Sb-doped Σ3 (111)[1-10] symmetric tilt grain boundary in bcc Mo, A = 0.69 nm² per solute by RPBE (remark: the same calculation in r2SCAN missed its lab check) => segregation energy from a substitutional site in bulk Mo (negative if bound) (most stable site) -1.09 eV